Calculated properties

Formula, Space group, Theory, Result
Mg₂TiS₄, Imma, hybrid DFT (HSE06), n-type Fermi surface complexity factor N_v*K* from HSE06 1.3; HSE06 conduction-band effective mass in the light-mass direction 0.39 m_0; HSE06 electron effective mass along the heaviest direction 3.15 m_0; minimum same-k energy spacing from the lowest conduction band to the next near the conduction band minimum in HSE06 0.47 eV; assured electron Fermi-surface complexity factor N_v*K* at the HSE06 level 1.3; assured conduction-band density of states effective mass at the HSE06 level 0.86 m_0
Cd2ZnO3, Imm2, hybrid DFT (HSE06), n-type Fermi surface complexity factor N_v*K* from HSE06 0.9; HSE06 conduction-band effective mass in the light-mass direction 0.18 m_0; HSE06 electron effective mass along the heaviest direction 0.20 m_0; assured electron Fermi-surface complexity factor N_v*K* at the HSE06 level 0.9; assured conduction-band density of states effective mass at the HSE06 level 0.18 m_0; limited electron m*_DOS (HSE06) 0.18 m_0
molybdenum sulfide selenide, P-3m1, hybrid DFT (HSE06), n-type Fermi surface complexity factor N_v*K* from HSE06 6.3; HSE06 conduction-band effective mass in the light-mass direction 0.63 m_0; HSE06 electron effective mass along the heaviest direction 0.71 m_0; minimum same-k energy spacing from the lowest conduction band to the next near the conduction band minimum in HSE06 0.03 eV; assured electron Fermi-surface complexity factor N_v*K* at the HSE06 level 5.8; assured conduction-band density of states effective mass at the HSE06 level 2.09 m_0
ordered In₀.₅Ga₀.₅F₃, Fm-3m, hybrid DFT (HSE06), n-type Fermi surface complexity factor N_v*K* from HSE06 1; HSE06 conduction-band effective mass in the light-mass direction 0.44 m_0; HSE06 electron effective mass along the heaviest direction 0.44 m_0; assured electron Fermi-surface complexity factor N_v*K* at the HSE06 level 1; assured conduction-band density of states effective mass at the HSE06 level 0.43 m_0
CuHg₂AlS₄, I-4, hybrid DFT (HSE06), n-type Fermi surface complexity factor N_v*K* from HSE06 0.9; HSE06 conduction-band effective mass in the light-mass direction 0.16 m_0; HSE06 electron effective mass along the heaviest direction 0.19 m_0; minimum same-k energy spacing from the lowest conduction band to the next near the conduction band minimum in HSE06 1.81 eV; assured electron Fermi-surface complexity factor N_v*K* at the HSE06 level 0.9; assured conduction-band density of states effective mass at the HSE06 level 0.16 m_0
InSiPS, P63mc, hybrid DFT (HSE06), n-type Fermi surface complexity factor N_v*K* from HSE06 21.3; HSE06 conduction-band effective mass in the light-mass direction 0.28 m_0; HSE06 electron effective mass along the heaviest direction 1.93 m_0; minimum same-k energy spacing from the lowest conduction band to the next near the conduction band minimum in HSE06 0.00 eV; assured electron Fermi-surface complexity factor N_v*K* at the HSE06 level 21.3; assured conduction-band density of states effective mass at the HSE06 level 3.02 m_0
ZnInNS, P3m1, hybrid DFT (HSE06), "n-type Fermi surface complexity factor N_v*K* from HSE06 0.9; HSE06 conduction-band effective mass in the light-mass direction 0.12 m_0; HSE06 electron effective mass along the heaviest direction 0.13 m_0; assured electron Fermi-surface complexity factor N_v*K* at the HSE06 level 0.9; assured conduction-band density of states effective mass at the HSE06 level 0.12 m_0; minimum direct CB1–CB2 splitting near the CBM (HSE06, up to 5 eV) 3.99 eV"
Be₃Sn₂P₄Se, P1, hybrid DFT (HSE06), n-type Fermi surface complexity factor N_v*K* from HSE06 2.9; HSE06 conduction-band effective mass in the light-mass direction 0.21 m_0; HSE06 electron effective mass along the heaviest direction 2.28 m_0; minimum same-k energy spacing from the lowest conduction band to the next near the conduction band minimum in HSE06 0.14 eV; assured electron Fermi-surface complexity factor N_v*K* at the HSE06 level 2.9; assured conduction-band density of states effective mass at the HSE06 level 0.87 m_0
SiBAs, Imm2, hybrid DFT (HSE06), n-type Fermi surface complexity factor N_v*K* from HSE06 7.6; HSE06 conduction-band effective mass in the light-mass direction 0.29 m_0; HSE06 electron effective mass along the heaviest direction 0.32 m_0; minimum same-k energy spacing from the lowest conduction band to the next near the conduction band minimum in HSE06 0.11 eV; assured electron Fermi-surface complexity factor N_v*K* at the HSE06 level 2.9; assured conduction-band density of states effective mass at the HSE06 level 0.59 m_0
tetragonal zirconium oxysulfide, -, hybrid DFT (HSE06), n-type Fermi surface complexity factor N_v*K* from HSE06 1.1; HSE06 conduction-band effective mass in the light-mass direction 0.32 m_0; HSE06 electron effective mass along the heaviest direction 0.76 m_0; minimum same-k energy spacing from the lowest conduction band to the next near the conduction band minimum in HSE06 0.94 eV; assured electron Fermi-surface complexity factor N_v*K* at the HSE06 level 1.1; assured conduction-band density of states effective mass at the HSE06 level 0.43 m_0
MgGaAsS, R3m, hybrid DFT (HSE06), n-type Fermi surface complexity factor N_v*K* from HSE06 1.1; HSE06 conduction-band effective mass in the light-mass direction 0.09 m_0; HSE06 electron effective mass along the heaviest direction 0.25 m_0; minimum same-k energy spacing from the lowest conduction band to the next near the conduction band minimum in HSE06 1.2 eV; assured electron Fermi-surface complexity factor N_v*K* at the HSE06 level 1.1; assured conduction-band density of states effective mass at the HSE06 level 0.12 m_0
chalcopyrite cadmium silicon arsenide, I-42d, hybrid DFT (HSE06), n-type Fermi surface complexity factor N_v*K* from HSE06 0.9; HSE06 conduction-band effective mass in the light-mass direction 0.08 m_0; HSE06 electron effective mass along the heaviest direction 0.10 m_0; minimum same-k energy spacing from the lowest conduction band to the next near the conduction band minimum in HSE06 0.22 eV; assured electron Fermi-surface complexity factor N_v*K* at the HSE06 level 0.9; assured conduction-band density of states effective mass at the HSE06 level 0.09 m_0
Ag₂CdGeTe₂Se₂, C2, hybrid DFT (HSE06), n-type Fermi surface complexity factor N_v*K* from HSE06 0.9; HSE06 conduction-band effective mass in the light-mass direction 0.10 m_0; HSE06 electron effective mass along the heaviest direction 0.12 m_0; minimum same-k energy spacing from the lowest conduction band to the next near the conduction band minimum in HSE06 1.71 eV; assured electron Fermi-surface complexity factor N_v*K* at the HSE06 level 0.9; assured conduction-band density of states effective mass at the HSE06 level 0.10 m_0
TlAlF₆, Fm-3m, hybrid DFT (HSE06), n-type Fermi surface complexity factor N_v*K* from HSE06 1; HSE06 conduction-band effective mass in the light-mass direction 0.57 m_0; HSE06 electron effective mass along the heaviest direction 0.57 m_0; assured electron Fermi-surface complexity factor N_v*K* at the HSE06 level 1; assured conduction-band density of states effective mass at the HSE06 level 0.55 m_0
GaBF4, I-42m, hybrid DFT (HSE06), n-type Fermi surface complexity factor N_v*K* from HSE06 4; HSE06 conduction-band effective mass in the light-mass direction 0.88 m_0; HSE06 electron effective mass along the heaviest direction 0.89 m_0; minimum same-k energy spacing from the lowest conduction band to the next near the conduction band minimum in HSE06 1.24 eV; assured electron Fermi-surface complexity factor N_v*K* at the HSE06 level 4; assured conduction-band density of states effective mass at the HSE06 level 2.24 m_0
MnAlSi, I4mm, hybrid DFT (HSE06), n-type Fermi surface complexity factor N_v*K* from HSE06 2.8; HSE06 conduction-band effective mass in the light-mass direction 0.98 m_0; HSE06 electron effective mass along the heaviest direction 1.06 m_0; minimum same-k energy spacing from the lowest conduction band to the next near the conduction band minimum in HSE06 1.31 eV; assured electron Fermi-surface complexity factor N_v*K* at the HSE06 level 2.8; assured conduction-band density of states effective mass at the HSE06 level 2.02 m_0
Zr₂OS₃, P2₁/m, hybrid DFT (HSE06), n-type Fermi surface complexity factor N_v*K* from HSE06 6.3; HSE06 conduction-band effective mass in the light-mass direction 0.33 m_0; HSE06 electron effective mass along the heaviest direction 19.39 m_0; minimum same-k energy spacing from the lowest conduction band to the next near the conduction band minimum in HSE06 0.00 eV; assured electron Fermi-surface complexity factor N_v*K* at the HSE06 level 4.5; assured conduction-band density of states effective mass at the HSE06 level 2.36 m_0
BeTe, F-43m, hybrid DFT (HSE06), n-type Fermi surface complexity factor N_v*K* from HSE06 4.5; HSE06 conduction-band effective mass in the light-mass direction 0.37 m_0; HSE06 electron effective mass along the heaviest direction 0.37 m_0; minimum same-k energy spacing from the lowest conduction band to the next near the conduction band minimum in HSE06 0.68 eV; assured electron Fermi-surface complexity factor N_v*K* at the HSE06 level 4.5; assured conduction-band density of states effective mass at the HSE06 level 1.01 m_0
Sc4C3, I-43d, hybrid DFT (HSE06), n-type Fermi surface complexity factor N_v*K* from HSE06 4.1; HSE06 conduction-band effective mass in the light-mass direction 0.37 m_0; HSE06 electron effective mass along the heaviest direction 0.37 m_0; minimum same-k energy spacing from the lowest conduction band to the next near the conduction band minimum in HSE06 0.00 eV; assured electron Fermi-surface complexity factor N_v*K* at the HSE06 level 4.1; assured conduction-band density of states effective mass at the HSE06 level 0.94 m_0
LiBeP, P4/nmm, hybrid DFT (HSE06), n-type Fermi surface complexity factor N_v*K* from HSE06 1.5; HSE06 conduction-band effective mass in the light-mass direction 0.23 m_0; HSE06 electron effective mass along the heaviest direction 1.45 m_0; minimum same-k energy spacing from the lowest conduction band to the next near the conduction band minimum in HSE06 1.39 eV; assured electron Fermi-surface complexity factor N_v*K* at the HSE06 level 1.5; assured conduction-band density of states effective mass at the HSE06 level 0.42 m_0
gamma-indium(III) selenide, -, hybrid DFT (HSE06), n-type Fermi surface complexity factor N_v*K* from HSE06 1; HSE06 conduction-band effective mass in the light-mass direction 0.15 m_0; HSE06 electron effective mass along the heaviest direction 0.19 m_0; minimum same-k energy spacing from the lowest conduction band to the next near the conduction band minimum in HSE06 0.57 eV; assured electron Fermi-surface complexity factor N_v*K* at the HSE06 level 1; assured conduction-band density of states effective mass at the HSE06 level 0.16 m_0
BeGaAsTe, Pmn2₁, hybrid DFT (HSE06), n-type Fermi surface complexity factor N_v*K* from HSE06 5; HSE06 conduction-band effective mass in the light-mass direction 0.27 m_0; HSE06 electron effective mass along the heaviest direction 0.46 m_0; minimum same-k energy spacing from the lowest conduction band to the next near the conduction band minimum in HSE06 0.00 eV; assured electron Fermi-surface complexity factor N_v*K* at the HSE06 level 2.7; assured conduction-band density of states effective mass at the HSE06 level 0.61 m_0
AlGeTe, R-3m, hybrid DFT (HSE06), n-type Fermi surface complexity factor N_v*K* from HSE06 1.4; HSE06 conduction-band effective mass in the light-mass direction 0.08 m_0; HSE06 electron effective mass along the heaviest direction 0.53 m_0; minimum same-k energy spacing from the lowest conduction band to the next near the conduction band minimum in HSE06 0.46 eV; assured electron Fermi-surface complexity factor N_v*K* at the HSE06 level 1.4; assured conduction-band density of states effective mass at the HSE06 level 0.13 m_0
ZrSe3, P21/m, hybrid DFT (HSE06), n-type Fermi surface complexity factor N_v*K* from HSE06 5.4; HSE06 conduction-band effective mass in the light-mass direction 0.13 m_0; HSE06 electron effective mass along the heaviest direction 5.57 m_0; minimum same-k energy spacing from the lowest conduction band to the next near the conduction band minimum in HSE06 0.19 eV; assured electron Fermi-surface complexity factor N_v*K* at the HSE06 level 5.4; assured conduction-band density of states effective mass at the HSE06 level 1.12 m_0